Within optB88-vdW//r2SCAN+rVV10, the reaction EtSH → SH* + C2H5* (EtSH = ethanethiol) on TiN (100), bare (in-plane cell area 1.16 nm²) (remark: not checked against measurements) is found to have a reaction energy (from the separated reactants to the adsorbed products) of -1.29 eV. Within r2SCAN+rVV10, wurtzite GaN doped with 41.7% Y on the cation sites (stress-free, Ga₂₈Y₂₀N₄₈ SQS supercell, one configuration) is found to have an effective coordination number of Ga of 3.9, a mean bond length of Ga of 1.981 Å, an effective coordination number of Y of 4.0, a mean bond length of Y of 2.236 Å, an effective coordination number of N of 3.6 and a mean bond length of N of 2.048 Å. Y on W's site in WO3 (space group P21/c) was studied in HSE06 (remark: this charge state isn't settled), where its distance from the Y atom to its nearest neighbour, O (charge -1) equals 2.11 Å, its displacement of the Y atom from the lattice site (charge -1) equals 0.17 Å, its distance from the Y atom to its nearest neighbour, O (charge -3) equals 2.12 Å and its displacement of the Y atom from the lattice site (charge -3) equals 0.08 Å. Within one-shot HSE06 on r2SCAN+rVV10 orbitals and geometries, a free-standing (011) film of 5 cation layers cut from polar orthorhombic (Pmn21) HfO2 (indexed on a 3.4 × 5.1 × 3.8 Å cell, with 1 × (F⁻ added on the positive face and O replaced by F on the negative face) per 43 Å² cell) (remark: this method missed its lab check; it may have no barrier to the lower form; only metastable; the k-mesh can miss a band edge) is found to have an ionisation energy (from the bulk band edge, polarization's positive face) of 9.31 eV and an ionisation energy (from the bulk band edge, polarization's negative face) of 8.89 eV. Within r2SCAN+rVV10//rev-vdW-DF2, the reaction NH3* → NH2* + H* on Mo(110) precovered with 8.0 O per nm² (1.12 nm² cell) (remark: the same calculation in rev-vdW-DF2 missed its lab check on clean surfaces' barriers) is found to have an activation barrier from the adsorbed reactant of 0.98 eV, a reverse activation barrier from the separately adsorbed products of 1.39 eV and an energy of the transition state less that on the clean surface, both relative to the gas of 0.17 eV. Within r2SCAN, near-interfacial V_O defect with one H atom added, a-SiO₂ on a-InGaZnO₄ (0.8 Å from interface 1 on the amorphous InGaZnO₄ side) (remark: one site in one model; shallow levels aren't counted; the passivant doesn't stay bonded at the defect; includes a wider rearrangement of the stack) is found to have a stable charge across the gap of amorphous InGaZnO4 of 3 e. Within r2SCAN, Co migration by the interstitial mechanism in wurtzite GaN (space group P63mc) (path: the lowest for long-range travel within one plane, charge +2) (remark: the supercell may bias an open shell's anisotropy; not checked against measurements) is found to have a lowest principal value of the saddle's elastic dipole less the ground state's orientation average (positive if it expands the crystal) of -0.6 eV, a middle principal value of the saddle's elastic dipole less the ground state's orientation average (positive if it expands the crystal) of 3.9 eV and a highest principal value of the saddle's elastic dipole less the ground state's orientation average (positive if it expands the crystal) of 11.0 eV. An O atom (bonded to 1 In, 1 Ga and 1 Zn; 3.28 Å from the defect) at an O vacancy holding one H (charge +1; as H on metal; the missing O was bonded to 3 In and 1 Ga; nearest metals Ga at 1.9 Å, In at 2.3 Å, In at 2.4 Å, In at 2.5 Å and In at 3.0 Å) in low-density a-InGaZnO₄ (ρ = 5.53 g/cm³) was studied in r2SCAN (remark: such values missed their lab check; a learned potential made the glass), where its quadrupole coupling C_Q of ¹⁷O equals 4.08 MHz and its field-gradient asymmetry η equals 0.56. a threefold-coordinated Si atom (Si_3≡Si•) near the interface of HfO₂/SiO₂ on Si(001) (0.6 Å into the Si from interface 4, the lower (001) face of Si against SiO2, total charge 0, reaction: Si-H + H2O → Si-OH + H2) was studied in r2SCAN (remark: one path at one site in one model; an end point may not be fully relaxed; the path dips below its start; the products have a lower arrangement; only H's modes are counted; not checked against measurements), where its zero-point correction to the forward barrier (with hydrogen) equals -0.142 eV, its zero-point correction to the forward barrier (with deuterium) equals -0.100 eV, its zero-point correction to the reverse barrier (with hydrogen) equals -0.002 eV, its zero-point correction to the reverse barrier (with deuterium) equals -0.001 eV, its zero-point correction to the reaction energy (with hydrogen) equals -0.140 eV and its zero-point correction to the reaction energy (with deuterium) equals -0.099 eV. Ag on Zn's site in wurtzite ZnO (space group P63mc) (net spin 2 μB at charge +1 and 1 μB at charge 0) was studied in DD-r2SCAN, where its transition level above valence band (+1/0) equals 0.64 eV and its transition level below conduction band (+1/0) equals 2.71 eV. Within PBEsol on rescaled r2SCAN geometries, the V_Si–F complex in ruthenium monosilicide (RuSi) (space group Pm3̄m, cubic) (remark: not checked against measurements) is found to have a log10 of the vacancies per host atom needed to trap half of the F (100 °C) of -42.6, a log10 of the vacancies per host atom needed to trap half of the F (400 °C) of -23.8 and a log10 of the vacancies per host atom needed to trap half of the F (800 °C) of -15.0. The removal of one surface atom as InF3(g) on In₂O₃(111) (bixbyite phase, hydroxylated, 3.4 μ-OH/nm²) + 2.3 adsorbed HF/nm² (1.78 nm² slab cell) was studied in r2SCAN+rVV10 (remark: not checked against measurements; a rebuilt layer, which a real surface needn't reach; an upper bound), where its removal energy (at the easiest site found, with any ligands taken from the surface) equals 7.04 eV. the transition state of the gas-phase oxidative addition Ru(cymene) + HI → RuH(cymene)I (triplet path; cymene: p-cymene) was studied in ωB97X-D3(BJ), where its magnitude of the imaginary frequency equals 568 cm-1, its total Hirshfeld charge on the first reactant's atoms equals -0.12 e and its net spin population on the first reactant's atoms equals 1.83. Within HSE06, interstitial H in amorphous In-Ga oxide (In:Ga = 2:1) (mean over 6 sites with 1 In + 1 Ga around the site, Fermi level at the conduction band minimum, against ½H2) (remark: a learned potential made the glass; not checked against measurements) is found to have a formation energy (charge -1, counting only the hydride at -1) of 1.43 eV. An O atom (bonded to 1 In, 1 Ga and 2 Zn at 1.98 to 2.07 Å) in amorphous In-Ga-Zn oxide (In:Ga:Zn = 1:3:2) (defect-free, quenched sample 7) was studied in LAK on r2SCAN geometries (remark: such values missed their lab check; a learned potential made the glass; the sign means little, as η is near 1), where its quadrupole coupling C_Q of ¹⁷O equals 1.75 MHz. An F atom (in C2F3O2; bonded to C, and to Al of the surface) of reacted CF3COOH (split into C2F3O2 (on Al) and H (on O)) on bare (0001) surface of α-Al₂O₃ (at a coverage of 0.73/nm²) was studied in PBEsol ΔSCF on r2SCAN+rVV10 geometries (remark: its lab check passed, but had no case like this; other products may be lower), where its core-level F 1s binding energy (from the vacuum level of the adsorbate-free surface, calibrated to one measured line) equals 693.59 eV. Within TASK, Cu2ScAl (space group Fm-3m) (remark: not checked against measurements) is found to have a product ρλ of resistivity and mean free path (constant mean free path) of 12.4 ×10⁻¹⁶ Ω m². the Mg + Sc system (two neutral atoms in free space) (lowest state found, E(AB) − E(A) − E(B)) was studied in scalar-relativistic CCSD(T) (remark: not checked against measurements), where its interaction energy (0.15 Å apart) equals 9026.0 eV, its interaction energy (0.2 Å apart) equals 5182.6 eV, its interaction energy (0.25 Å apart) equals 3250.0 eV, its interaction energy (0.3 Å apart) equals 2200.8 eV, its interaction energy (0.35 Å apart) equals 1580.7 eV and its interaction energy (0.4 Å apart) equals 1134.7 eV. 2H-MoS2 (P63/mmc) with Ta on 4.17% of the Mo sites (7.7×10²⁰ cm⁻³) (bulk layered crystal, periodic array of neutral dopants, at the undoped r2SCAN+rVV10 lattice, no spin-orbit coupling) was studied in LAK on r2SCAN+rVV10 geometries (remark: not checked against measurements), where its band velocity relative to the undoped band's (corrected for the array's band folding, at the Fermi surface) equals 0.95, its spectral weight kept by the unfolded band (at the Fermi surface) equals 86 %, its share of the band on Ta (at the Fermi surface) equals 4.8 % and its share of the band on the replaced atom before doping (at the Fermi surface) equals 2.9 %. Within transition-state theory on ωB97M-V//r2SCAN+rVV10, H2 adsorbed on a full inhibitor layer of benzotriazole (bound by benzotriazole + NH2* → C6H4N3* + NH3; 3.4 per nm²) on a-Si₃N₄ surface bearing 4.3 NH₂ groups and 4.3 NH groups per nm² (at a gas pressure of 10 Pa, in a 1.16 nm² simulation cell) (remark: r2SCAN+rVV10 missed its lab check on layers' densities and losses; one patch of a glass that a learned potential made; the slab has a lower form) is found to have a log10 of the equilibrium fractional coverage by the intact molecule, ignoring reactions (250 °C) of -6.9. the Σ97 (978)[11-2] symmetric tilt grain boundary in bcc W was studied in r2SCAN (remark: not checked against measurements), where its work of separation equals 5.05 J/m². CCHCHCC* dissociation to CHCHCC* + C* on β-Mo₂N(001) (Mo/N termination) was studied in r2SCAN+rVV10//rev-vdW-DF2 (remark: the same calculation in rev-vdW-DF2 missed its lab check), where its activation barrier from the adsorbed reactant equals 0.77 eV. Si–Si bond cleavage in the SiGe cluster model SiH(GeH₃)(SiH₃)-SiH₃ by HF₂⁻ in aqueous solution (1 M etchant, 3 more waters treated explicitly, associative channel) was studied in PBE0-D3(BJ)/SMD//B3LYP-D4 (remark: this method missed its lab check), where its Gibbs energy of the reactant complex relative to the separated reactants (25 °C) equals 32.2 kJ/mol, its Gibbs energy of the first transition state relative to the separated reactants (Si-F forms, 25 °C) equals 67.9 kJ/mol, its Gibbs energy of the intermediate relative to the separated reactants (adduct, 25 °C) equals 62.3 kJ/mol, its Gibbs energy of the second transition state relative to the separated reactants (Si-Si breaks and 2 H transfers, 25 °C) equals 130.4 kJ/mol and its Gibbs energy of the product complex relative to the separated reactants (25 °C) equals -13.9 kJ/mol. Be-doped rock-salt MgO (4 Be replacing Mg in 16 formula units) (one quasi-random cell, (001) film clamped to the lattice of TiN, space group P1, pseudocubic axes a ≤ b) was studied in r2SCAN+rVV10 (remark: this method missed its lab check; r2SCAN+rVV10 missed a lab check of how strain shifts anatase's soft mode), where its soft-mode frequency along a equals 386 cm-1, its soft-mode frequency along b equals 264 cm-1, its soft-mode frequency along c equals 442 cm-1, its soft-mode share of the ionic permittivity along a equals 0.14, its soft-mode share of the ionic permittivity along b equals 0.07 and its soft-mode share of the ionic permittivity along c equals 0.10.